First-principles data

wurtzite AlN (No. 186), yttrium–zinc defect pair (Y_{Al}–Zn_{Al}), charge state -1 / r²SCAN / q_Bader(N) for one atom 1.4 Å from the defect center: -2.13 e / q_Bader(N) for one atom 2.3 Å from the defect center: -2.29 e / N Bader charge (mean of 2 atoms, 2.5 Å from defect centre): -2.26 e / q_Bader(Al) for one atom 2.7 Å from the defect center: 2.41 e / N Bader charge (mean of 2 atoms, 3.3 Å from defect centre): -2.29 e / q_Bader(N) for one atom 3.4 Å from the defect center: -2.26 e
uncovered (110) face of molybdenum, N atom (bonded to H and 2 C, and to Mo of the surface) of intact adsorbed HNEtMe, areal coverage of 0.89 per square nanometer / r2SCAN on r2SCAN+rVV10 geometries / ground-state QTAIM charge of N: -1.19 e / Bader charge on core-ionised N, counting the hole's positive charge: -1.24 e / gain in QTAIM electron population of the adsorbate due to the core hole (exaggerates the charge transfer): 0.44
amorphous Si3N4 with 4.3 NH2 and 4.3 NH per nm², N atom (in a molecule with no bond to the surface; bonded to 2 H and C; accepting an H bond from N, donating 2 H bonds to N) of intact adsorbed aniline, coverage 0.86 per nm² / r2SCAN on r2SCAN+rVV10 geometries (remark: one small patch, and a learned potential made the glass; the surface is metastable, as it has a lower form) / ground-state QTAIM charge of N: -1.34 e / Bader charge on core-ionised N, counting the hole's positive charge: -1.32 e / gain in QTAIM electron population of the adsorbate due to the core hole (exaggerates the charge transfer): 0.14
molybdenite (MoS2) (No. 194), chlorine–nitrogen defect pair (Cl_{S}–N_{S}), 2H polytype, at the measured lattice, charge 0, atom: N with 3 Mo at 1.99 to 2.00 Å, part of the defect / r²SCAN / N Bader charge q (ground state): -1.15 e
wurtzite GaN (P63mc), Li on Ga's site next to a vacancy of N, charge +1 / r²SCAN / N Bader charge (mean of 3 atoms, 2.4 Å from defect centre): -1.66 e / Ga Bader charge (mean of 2 atoms, 2.9 Å from defect centre): 1.48 e / q_Bader(Ga) for one atom 3.0 Å from the defect center: 1.50 e / Ga Bader charge (mean of 4 atoms, 3.3 Å from defect centre): 1.62 e / Ga Bader charge (mean of 2 atoms, 3.7 Å from defect centre): 1.61 e / q_Bader(Ga) for one atom 3.8 Å from the defect center: 1.61 e
Ru(0001), with a quarter layer of O in hcp hollows (2×2), N atom (bonded to O and Co) of intact adsorbed Co(CO)3(NO), coverage 0.99 per nm² / r2SCAN on r2SCAN+rVV10 geometries / ground-state QTAIM charge of N: 0.29 e / Bader charge on core-ionised N, counting the hole's positive charge: -0.30 e / gain in QTAIM electron population of the adsorbate due to the core hole (exaggerates the charge transfer): 1.00
hydroxyl-covered m-HfO2(-111) with terminal OH at 2.3/nm², bridging OH at 2.3/nm² and H2O at 2.3/nm², N atom (in C6H19HfN3; bonded to 2 C and Hf) of reacted Hf(NMe2)4 (split into C6H19HfN3 (with H from the slab, on Hf and O) and C2H7N (with H from the slab, with no bond to the surface)), areal coverage of 0.76 per square nanometer / r2SCAN on r2SCAN+rVV10 geometries (remark: other products may be lower) / ground-state QTAIM charge of N: -1.30 e / Bader charge on core-ionised N, counting the hole's positive charge: -1.20 e / gain in QTAIM electron population of the adsorbate due to the core hole (exaggerates the charge transfer): 0.19
bixbyite-phase In2O3(111) after hydroxylation, with 3.4 OH/nm² in bridging positions, N atom (in C12H33HfN4; bonded to 2 C and Hf; N-C 1.47 Å, N-Hf 2.11 Å) of reacted Hf(NEtMe)4 (turned into C12H33HfN4 (with H from the slab, on O)), areal coverage of 0.56 per square nanometer / r2SCAN on r2SCAN+rVV10 geometries (remark: other products may be lower) / ground-state QTAIM charge of N: -1.29 e / Bader charge on core-ionised N, counting the hole's positive charge: -1.21 e / gain in QTAIM electron population of the adsorbate due to the core hole (exaggerates the charge transfer): 0.19
orthorhombic TiSi2 (No. 63), N_{i} diffusion, rate-limiting transition state for 3D diffusion, N adjacent to 2 Si / r²SCAN / partial charge on nitrogen from Bader analysis: -2.23 e / N Bader volume: 11.5 Å3
pristine TiN(100), N atom (in C2H6N; bonded to 2 C, and to 2 Ti of the surface) of the adsorbed product of the step Hf(NMe2)3* → Hf(NMe2)2* + NMe2* (earlier: Hf(NMe2)4 dissociates at its bond to NMe2), areal coverage of 0.86 per square nanometer / r2SCAN on r2SCAN+rVV10 geometries (remark: the program warned about the relaxation's electronic state; the product may have lower forms) / ground-state QTAIM charge of N: -1.24 e / Bader charge on core-ionised N, counting the hole's positive charge: -1.20 e / gain in QTAIM electron population of the adsorbate due to the core hole (exaggerates the charge transfer): 0.63
bare Ge(100), with buckled dimers (p(2×2)), N atom (bonded to H and 2 C) of intact adsorbed pyrrole, coverage 0.78 per nm² / r2SCAN on r2SCAN+rVV10 geometries (remark: less sure, as electrons probably drifted into a level that the hole pulls down) / Bader charge on core-ionised N, counting the hole's positive charge: -1.30 e / gain in QTAIM electron population of the adsorbate due to the core hole (exaggerates the charge transfer): 0.36